Calculated properties

Compound & Space group & experiment & Functional & Result \\
\hline
Eu & Im-3m, no. 229 & Eu (bcc, Im-3m): bulk modulus = 8.3 GPa (300 K) & rev-vdW-DF2 & bulk modulus 16 GPa \\
bertrandite (Be4Si2O7(OH)2) & - & - & AM05 & shear modulus of a randomly oriented polycrystal 72.4 GPa; isotropic modulus of elasticity E 159 GPa; isotropic Poisson's ratio 0.0987; elastic stiffness constant C11 214 GPa; elastic stiffness constant C12 6.1 GPa; elastic stiffness constant C13 21.9 GPa \\
K2WO4 & C2/m & formation enthalpy = -1581 kJ/mol & LAK & enthalpy of formation -2.47 eV per atom \\
BiO(IO3) & Pca21, no. 29 & - & HSEsol & theoretical minimum direct band gap 3.93 eV \\